Crystal, System, Theory, Remark, Result
a free-standing (100) film of 6 cation layers cut from polar orthorhombic (Pca21) Hf0.5Zr0.5O2, "polar axis c, Hf and Zr in alternate planes, with 2 NH3 taken up on each face per 26 Å² cell", HSE06 on r2SCAN+rVV10 geometries, this method missed its lab check; sensitive to the arrangement of H; the k-mesh can miss a band edge, ionization energy from the bulk VBM at the positive polar surface 4.82 eV; ionisation potential from the bulk valence band maximum at the negatively polarised face 5.54 eV
a free-standing (010) film of 6 cation layers cut from polar orthorhombic (Pca21) ZrO2, "polar axis c, with 1 × (O added as a peroxide) on each face per 27 Å² cell", r2SCAN+rVV10, not checked against measurements; the k-mesh can miss a band edge, mean ionization potential (IP) of the top and bottom surfaces 7.15 eV; average electron affinity (EA) of the top and bottom surfaces 3.40 eV; calculated band gap (counting any surface states) 3.76 eV
M-phase (P21/c) HfO2 (011) film with 8 layers of metal ions and vacuum on both sides, "clean surface, 1×2 supercell", one-shot HSE06 on r2SCAN+rVV10 orbitals and geometries, this method missed its lab check; the k-mesh can miss a band edge, average bulk-referenced IP of the two surfaces 7.10 eV